Simulation summary

## C vacancy near the interface of SiO2 on the polar faces of 4H-SiC (model 3), in 4H-SiC at a depth of 1.2 Å from its Si-face (0001) interface with SiO2 (no. 1), 4 Si in the site's first shell
HISS results
remark: one site in one model; the same calculation in HSE06 missed its lab check
transition level above valence band of 4H-SiC (0/-1): 3.22 eV

## wurtzite Al0.75Sc0.25N with Mg on 2.08% of the cation sites and Zr on 2.08% of the cation sites, stress-free, one quasi-random Al34Sc12ZrMgN48 cell, uniform polarization reversal through the layered hexagonal structure
r²SCAN+rVV10 results
remark: not checked against measurements
switching barrier: 108.6 meV per formula unit
energy of the reversed state relative to the start, with the dopants left in place: 7.0 meV per formula unit
spontaneous polarization (half the charge switched along c): 114.7 μC/cm²

## hydroxylated hexagonal La2O3(0001) with a surface OH concentration of 10.0 × 10¹⁴ cm⁻², reaction O-Ta(NMe2)4* + H2O → O-Ta(NMe2)3(OH)* + HNMe2 (co-reactant's ligand exchange; following O-H* + Ta(NMe2)5 → O-Ta(NMe2)4* + HNMe2; the grafted Ta is bonded to one O of the surface), in-plane supercell area 1.20 nm²
transition-state theory on HSE06-D3(BJ)//r²SCAN+rVV10 results
remark: r2SCAN+rVV10 missed its lab check on barriers; a higher saddle may lie on the way; the barrier may be largely the molecule's release from another site
log10 of the rate of crossing the barrier in s⁻¹ (from the gas at 1 Torr, per free site, 100 °C): 0.7
log10 of the rate of crossing the barrier in s⁻¹ (from the gas at 1 Torr, per free site, 200 °C): 1.0
log10 of the rate of crossing the barrier in s⁻¹ (from the gas at 1 Torr, per free site, 300 °C): 1.2
log10 of the rate of crossing the barrier in s⁻¹ (from the gas at 1 Torr, per free site, 400 °C): 1.4
log10 of the rate constant of crossing the barrier in s⁻¹ (from the adsorbed state, 100 °C): 0.9
log10 of the rate constant of crossing the barrier in s⁻¹ (from the adsorbed state, 200 °C): 3.5

## dissociation of adsorbed HCOOH into adsorbed CHOH and O on (CH3)3CN-precovered Mo(321) (3.0 (CH3)3CN per nm²), slab cell with a surface area of 1.67 nm²
r²SCAN+rVV10//rev-vdW-DF2 results
remark: the same calculation in rev-vdW-DF2 missed its lab check on clean surfaces' barriers; the layer has a lower arrangement that the search missed; counts from the reactant's rearranged layer; the search may have missed a lower arrangement of the layer; the clean surface's cell may differ in width
energy of the transition state less that on the clean surface, both relative to the gas: 0.24 eV